Computed values

Task: estimate the DFT-HSE06 result for N on As's site next to a vacancy of Ga in zinc-blende GaAs in F-43m (charge -1, spin 1, about Cs symmetry, nucleus: As with 3 Ga at 2.44 to 2.46 Å, with the most spin, mean of 2 alike).
Answer: quadrupole coupling eQVzz/h of ⁷⁵As 85.0 MHz, field-gradient asymmetry η 0.17, net spin on the atom (in its Voronoi cell) 0.460 electrons, net s spin on the atom (in its PAW sphere) 0.021 electrons and net p spin on the atom (in its PAW sphere) 0.229 electrons